## YMnFeO5 (Pbam, no. 55), transition: Curie
r²SCAN+U fit to orders, Monte Carlo results
Curie temperature by the fit to orders: 122 K